formula  space group  case  functional  atomic volume [Å3/atom]
ordered Ge₀.₁Si₀.₉  #8  at p = 3 GPa  Tersoff (force field)  19.7